We ran RPBE on rescaled r²SCAN geometries on cleavage through a sheet of Cu on Ru sites in the (0001) plane of Ru (P63/mmc) (7.9 Cu per nm² or 1 per 2 primitive cells of the plane, neutral cell, cut between atomic planes 2.13 Å apart) (remark: the same calculation in r2SCAN missed its lab check; may be of another magnetic state) and found that its change in the relaxed work of separation per Cu atom (its segregation energy from the crystal to the new surface, negative if it embrittles) is -0.78 eV and its relative change in the relaxed work of separation (from the pure crystal's) is -19.9 %.